DFT results

[r²SCAN] Ca1 Sb4 V3 in Fmmm, (001) slab, top layer Ca, then 2 Sb: mean in-plane tensile surface stress = 0.9 N/m
[r²SCAN] YbZn2As2 in P-3m1, (0001) surface, ending in Zn over As: mean in-plane tensile surface stress = 0.6 N/m
[r²SCAN] FeGa5 in I4/mcm, (101) surface, ending in half a plane of Ga over Ga: mean in-plane tensile surface stress = 0.7 N/m
[r²SCAN] cubic indium(III) nitride, (110) slab, top layer InN, then InN: mean in-plane tensile surface stress = -0.4 N/m
[r²SCAN] full-Heusler Fe₂TiSn, (110) slab, top layer Fe₂TiSn, then Fe₂TiSn: mean in-plane tensile surface stress = 1.5 N/m
[r²SCAN] Chevrel-phase YMo₆S₈, (01-12) slab, top layer S, then a half-occupied layer of S and Mo: mean in-plane tensile surface stress = 1.0 N/m
[r²SCAN] Hf2 In1 N1 in P6₃/mmc, (10-10) slab, top layer In (out of Hf₂In), then 2 Hf (out of Hf₂In) and 2 N: mean in-plane tensile surface stress = 1.7 N/m
[r²SCAN] YFeCoB2 in I-4m2, (001) surface, ending in half a plane of Y over B: mean in-plane tensile surface stress = 0.1 N/m
[r2SCAN+rVV10] lanthanum diselenide (LaSe₂) in P2₁/c, (001) slab, top layer LaSe₂, then LaSe₂, LaSe₂, LaSe₂ and LaSe: mean in-plane tensile surface stress = 0.0 N/m
[r2SCAN+rVV10] vacancy-ordered double perovskite rubidium hexaiodotellurate(IV) in P4/mnc, (112) slab, top layer a half-occupied layer of I, then a half-occupied layer of I and I: mean in-plane tensile surface stress = 0.0 N/m
[r²SCAN] CuWO4 in P-1, (100) surface, ending in O over O, CuW, O, O and O: mean in-plane tensile surface stress = 0.4 N/m
[r²SCAN] Cu2HgSnS4 in I-42m, (101) surface, ending in half a plane of Hg over S: mean in-plane tensile surface stress = -0.2 N/m
[r²SCAN] Cr3Si-type Nb₃Si, (100) slab, top layer a half-occupied layer of Nb, then Nb₂Si: mean in-plane tensile surface stress = 2.4 N/m
[r²SCAN] IrO2 in P42/mnm, (110) surface, ending in O over Ir2O2: mean in-plane tensile surface stress = 1.3 N/m
[r²SCAN] Dy3CuGeS7 in P63, (10-10) surface, ending in S over S and Dy (remark: 4f levels left out): mean in-plane tensile surface stress = 1.1 N/m
[r²SCAN] La1 Zn4 in Cmcm, (101) slab, top layer Zn, then LaZn₂: mean in-plane tensile surface stress = 0.9 N/m